We ran r²SCAN on Li2ClF (P4/nmm) and found that its volume per atom is 12.7 Å3/atom.